Computed values

| Formula | Symmetry | Case | Theory | Remark | Result |
|---|---|---|---|---|---|
| Pb<sub>2</sub>F<sub>2</sub>ClBr | P4mm | -1.5% uniaxial deformation along [100] | PET-MAD-S 1.6 (machine-learned potential) | - | strain energy E<sub>s</sub> 0.723 meV per atom; tension-positive uniaxial stress -0.731 GPa |
| Sc<sub>2</sub>TaNbO<sub>8</sub> | P2 | -1.5% uniaxial deformation along [001] | DFT (PBEsol) | - | strain energy E<sub>s</sub> 1.841 meV per atom; tension-positive uniaxial stress -3.143 GPa |
| NaNCO | R3m | +0.8% uniaxial deformation along [0001] | DFT-LDA | - | strain energy E<sub>s</sub> 0.221 meV per atom; tension-positive uniaxial stress 0.736 GPa |
| LiCuAg<sub>6</sub>O<sub>4</sub> | C2 | +1% (010) biaxial strain | DFT (PBE) | - | strain energy E<sub>s</sub> 0.639 meV per atom; ⟨σ<sub>∥</sub>⟩ (tension positive) 0.763 GPa |
| In<sub>2</sub>SbBi | R3m | +1.6% (0001) biaxial strain | DFT-LDA | - | strain energy E<sub>s</sub> 3.762 meV per atom; ⟨σ<sub>∥</sub>⟩ (tension positive) 1.252 GPa |
| ordered Sc<sub>0.25</sub>In<sub>0.75</sub>N | P3m1 | -0.8% (0001) biaxial strain | PET-MAD-S 1.6 (machine-learned potential) | - | strain energy E<sub>s</sub> 1.500 meV per atom; ⟨σ<sub>∥</sub>⟩ (tension positive) -1.945 GPa |
| NiWNb2Mo4 | P4/mmm | +1% biaxial strain in the (001) plane | DFT (PBE) | doubtful | strain energy E<sub>s</sub> 3.650 meV per atom |
| ScInGa2O6 | P-3m1 | -3% biaxial strain in the (10-10) plane | DFT (PBEsol) | - | strain energy E<sub>s</sub> 18.77 meV per atom; ⟨σ<sub>∥</sub>⟩ (tension positive) -8.784 GPa |
| Li2ZrTeO6 | R3 | +1.6% biaxial strain in the (0001) plane, other dimensions held | DFT (PBE) | - | strain energy E<sub>s</sub> 4.222 meV per atom; ⟨σ<sub>∥</sub>⟩ (tension positive) 4.166 GPa |
| PbSn<sub>4</sub>S<sub>5</sub> | I4/mmm | -2% uniaxial deformation along [001] | MACE-MPA-0 (machine-learned potential) | - | strain energy E<sub>s</sub> 3.681 meV per atom; tension-positive uniaxial stress -2.379 GPa |
| L10 NiCu | - | [110] axis strained by +1%, remaining dimensions unchanged | MEAM (force field) | - | strain energy E<sub>s</sub> 0.751 meV per atom; tension-positive uniaxial stress 2.103 GPa |
| Mg<sub>4</sub>Zn<sub>4</sub>S<sub>5</sub>Se<sub>3</sub> | R3m | -1% (0001) biaxial strain | SevenNet-0 (machine-learned potential) | - | strain energy E<sub>s</sub> 1.563 meV per atom; ⟨σ<sub>∥</sub>⟩ (tension positive) -1.100 GPa |
| Co<sub>3</sub>Al | P-3m1 | -3% uniaxial deformation along [11-20] | MACE-MPA-0 (machine-learned potential) | - | strain energy E<sub>s</sub> 7.689 meV per atom; tension-positive uniaxial stress -7.296 GPa |
| Cu2InAlO4 | Imm2 | +1% biaxial strain in the (100) plane, other dimensions held | SevenNet-0+D3(BJ) (machine-learned potential) | - | strain energy E<sub>s</sub> 3.118 meV per atom; ⟨σ<sub>∥</sub>⟩ (tension positive) 4.078 GPa |
| SnSiO4 | Pc | -2% biaxial strain in the (001) plane | MACE-MPA-0 (machine-learned potential) | - | strain energy E<sub>s</sub> 3.102 meV per atom; ⟨σ<sub>∥</sub>⟩ (tension positive) -1.488 GPa |
| In<sub>2</sub>GaAl<sub>3</sub>N<sub>6</sub> | Cm | -1.2% (001) biaxial strain | DFT (PBE) | - | strain energy E<sub>s</sub> 3.505 meV per atom; ⟨σ<sub>∥</sub>⟩ (tension positive) -3.700 GPa |
| CoNi<sub>3</sub>Si<sub>8</sub> | Pm-3m | (001) in-plane biaxial strain of +1.5%, no out-of-plane cell relaxation | MACE-MPA-0 (machine-learned potential) | - | strain energy E<sub>s</sub> 6.659 meV per atom; ⟨σ<sub>∥</sub>⟩ (tension positive) 5.072 GPa |
| Sr3GaNbO7 | I4mm | +1% biaxial strain in the (001) plane | MACE-MPA-0 (machine-learned potential) | - | strain energy E<sub>s</sub> 1.547 meV per atom; ⟨σ<sub>∥</sub>⟩ (tension positive) 1.720 GPa |
| ordered Hf<sub>0.75</sub>Zr<sub>0.25</sub>O<sub>2</sub> | P-4m2 | +2.4% (001) biaxial strain | RPBE | - | strain energy E<sub>s</sub> 20.99 meV per atom; ⟨σ<sub>∥</sub>⟩ (tension positive) 11.66 GPa |
| PbGe<sub>5</sub> | C2/m | +3% uniaxial deformation along [100] | PET-MAD-S 1.6 (machine-learned potential) | - | strain energy E<sub>s</sub> 5.169 meV per atom; tension-positive uniaxial stress 2.126 GPa |
| Ba2MnMoO6 | Fm-3m | +4.5% biaxial strain in the (001) plane | DFT (PBEsol) | doubtful | strain energy E<sub>s</sub> 15.20 meV per atom |
| Re<sub>3</sub>Te<sub>2</sub>Se<sub>2</sub>Br | - | 2D sheet, biaxially strained in plane by +0.5% | SevenNet-0+D3(BJ) (machine-learned potential) | - | strain energy E<sub>s</sub> 0.283 meV per atom; avg. in-plane σ<sub>2D</sub> (tension > 0) 0.319 N/m |
| Tl<sub>3</sub>ClBr<sub>2</sub> | P-6m2 | applied [0001]–[1-100] shear of +2.25% | MACE-MPA-0 (machine-learned potential) | - | strain energy E<sub>s</sub> 0.539 meV per atom; tangential stress 0.202 GPa |
| Ga<sub>2</sub>AlPAs<sub>2</sub> | I-4m2 | +2% (001) biaxial strain | PET-MAD-S 1.6 (machine-learned potential) | - | strain energy E<sub>s</sub> 5.915 meV per atom; ⟨σ<sub>∥</sub>⟩ (tension positive) 2.123 GPa |